Simulation summary

With a dielectric-dependent hybrid + SOC, we obtain for BaxPb1−xHfO3 (x = 0.5)/BaZrO3 on BaZrO3(001) (remark: this method failed a lab check: barrier for electrons) a barrier height for electrons going from Ba0.5Pb0.5HfO3 to BaZrO3 of 0.246 eV.
With r2SCAN+rVV10, we obtain for cubic Si (100) with an orthorhombic BaB2Se6 (001) overlayer a W_sep of 0.810 J m-2, a shortest distance across the interface of 2.30 Å and an interface dipole (ID) of 0.248 eV.
With r2SCAN+rVV10 with HSE06 band edges, we obtain for tetragonal Zr3Te (101)/monoclinic Ag2SiS3 (10-1) (remark: this method failed a lab check: a barrier's change between two metals on one substrate) a Schottky barrier Φn of 0.963 eV and a Schottky barrier Φp of 1.54 eV.
Calculations on Fm-3m TiC(100) on Pn-3m SiC2N4(100) with r2SCAN+rVV10 yield a shortest distance across the interface of 1.87 Å and an interface dipole (ID) of -2.28 eV.
With r2SCAN+rVV10 with HSE06 band edges, we obtain for the tetragonal AgAlSe2 (101)/cubic GaSb (110) heterointerface a barrier height for holes going from AgAlSe2 to GaSb of -1.52 eV and a barrier height for electrons going from GaSb to AgAlSe2 of 0.177 eV.
With r2SCAN+rVV10, we obtain for monolayer PtSe2 stacked on monolayer WSi2N4 an interlayer binding energy of 16.9 meV/Å^2, a vdW gap width of 3.42 Å and an interfacial dipole shift of 0.171 eV.
Calculations on F-43m GaN(111)A on P63/mmc Al5C3N(0001) with r2SCAN+rVV10 with HSE06 band edges yield a barrier height for holes going from GaN to Al5C3N of -0.942 eV and a barrier height for electrons going from Al5C3N to GaN of -0.239 eV.
With r2SCAN+rVV10 with HSE06 band edges, we obtain for the cubic SrZrO3 (110)/cubic GaAs (110) heterointerface a barrier height for holes going from SrZrO3 to GaAs of -3.16 eV and a barrier height for electrons going from GaAs to SrZrO3 of 0.384 eV.
With r2SCAN+rVV10 with HSE06 band edges, we obtain for P-6m2 MoC(11-20) on R-3c AlF3(01-12), fit 2 (remark: this method failed a lab check: a barrier's change between two metals on one substrate) a Schottky barrier Φn of 2.64 eV and a Schottky barrier Φp of 8.10 eV.
Calculations on rhombohedral MgTiO3 (10-14) with a monoclinic InTaO4 (110) overlayer with r2SCAN+rVV10 yield a W_sep of 1.75 J m-2, a shortest distance across the interface of 1.98 Å and an interface dipole (ID) of 0.385 eV.
Calculations on the tetragonal TeO2 (101)/tetragonal SnO2 (110) heterointerface with r2SCAN+rVV10 with HSE06 band edges yield a barrier height for holes going from TeO2 to SnO2 of 1.14 eV and a barrier height for electrons going from SnO2 to TeO2 of 2.41 eV.
Calculations on the NiTeO4(11-1) surface in #14 with r2SCAN+U yield a surface energy γ of 1.1 J m-2.
With r2SCAN+rVV10, we obtain for tetragonal BaSrTi2O6 (110) [perovskite (100)] with a cubic Cu (100) overlayer, coincidence cell 2 (remark: this method failed a lab check: work of separation) a W_sep of 1.26 J m-2.
With r2SCAN+rVV10, we obtain for orthorhombic Ta3N5 (001) with a cubic La2Hf2O7 (110) overlayer a W_sep of 1.73 J m-2, a shortest distance across the interface of 1.99 Å and an interface dipole (ID) of -0.154 eV.
With r2SCAN+rVV10, we obtain for cubic CaF2 (110) with a cubic SrTiO3 (110) overlayer a W_sep of 0.938 J m-2, a shortest distance across the interface of 2.25 Å and an interface dipole (ID) of 1.68 eV.
Calculations on orthorhombic ScAlO3 (100) with a tetragonal ZrGeO4 (001) overlayer with r2SCAN+rVV10 yield a W_sep of 1.56 J m-2, a shortest distance across the interface of 1.92 Å and an interface dipole (ID) of 0.140 eV.
With r2SCAN+rVV10, we obtain for monoclinic SrBi2O4 (100) with a cubic TiIr3 (110) overlayer (remark: this method failed a lab check: work of separation) a W_sep of 1.26 J m-2.
Calculations on P63mc InN(11-20) on Pmc21 InGaN2(100) [wurtzite (11-20)] with r2SCAN+rVV10 with HSE06 band edges yield a barrier height for holes going from InN to InGaN2 of 0.0675 eV and a barrier height for electrons going from InGaN2 to InN of -0.842 eV.
With r2SCAN with HSE06 band edges, we obtain for a Ru/ZnS (001) stack (remark: this method failed a lab check: a barrier's change between two contacts on one III–V crystal; this method failed a lab check: a barrier's change between two nitrides or other such compounds on Si or Ge) a Schottky barrier Φn of 1.37 eV and a Schottky barrier Φp of 1.99 eV.
With r2SCAN+rVV10, we obtain for cubic Cu (110) with a tetragonal CuAl2 (211) overlayer, coincidence cell 3 a W_sep of 3.02 J m-2, a shortest distance across the interface of 2.33 Å and a work function of CuAl2 minus that of Cu of -0.350 eV.
With r2SCAN+rVV10, we obtain for cubic Cu (110) with an orthorhombic Ni2Si (100) overlayer, coincidence cell 2 a W_sep of 3.90 J m-2, a shortest distance across the interface of 2.33 Å and a work function of Ni2Si minus that of Cu of -0.0270 eV.
Calculations on SrSnO3/SrxPb1−xSnO3 (x = 0.5) on SrSnO3(001) with a dielectric-dependent hybrid + SOC (remark: this method failed a lab check: barrier for electrons) yield a barrier height for electrons going from SrSnO3 to Sr0.5Pb0.5SnO3 of 0.108 eV.
Calculations on cubic InP (111)B with a trigonal SrMg2Bi2 (0001) overlayer with r2SCAN+rVV10 yield a W_sep of 1.18 J m-2, a shortest distance across the interface of 2.52 Å and an interface dipole (ID) of -1.01 eV.
With r2SCAN+rVV10 with HSE06 band edges, we obtain for the tetragonal BaHfN2 (001)/cubic InP (100) heterointerface a barrier height for holes going from BaHfN2 to InP of -0.888 eV and a barrier height for electrons going from InP to BaHfN2 of -0.128 eV.